First-principles data

formula & symmetry & functional & mass per unit volume [g/cm³] & E$_{hull}$ (compound itself excluded from the hull) [meV per atom] & cohesive energy E$_{c}$ [eV/atom] \\
\hline
YCuOS & P4/nmm & r2SCAN+rVV10 & 5.57 & 30 & 5.88 \\